RbNa2AuS2 [#15] by hybrid DFT (HSE06) → ΔE_f -1.00 eV atom⁻¹
LuNiP [#62] by DFT (r2SCAN) → ΔE_f -1.21 eV atom⁻¹
B2 VFe by DFT (r2SCAN) → ΔE_f -0.06 eV atom⁻¹
gamma-TeO2 [#19] by hybrid DFT (HSE06) → ΔE_f -0.94 eV atom⁻¹; vs expt.: TeO2 (P41212): formation enthalpy = -1.115 eV/atom (298 K)